We ran r²SCAN on the neodymium palladium silicide NdPd3Si2 [Imma] (remark: 4f moments left out; the magnetic order is undecided) and found that its maximum local magnetic moment is 0.11 μ_B, its magnetic polarization J is 0.03 T and its unsigned degree of spin polarisation at EF is 1 %.

We ran HSE on the lithium aluminum molybdenum oxide LiAlMo2O8 [P-1] and found that its calculated band gap is 5.01 eV.